Calculated properties

1. AgPdZn2(110) slab in Fm-3m, slab thickness = 10.8 Å: HISS density of states within about 0.2 eV of the Fermi energy 0.271 states/eV per atom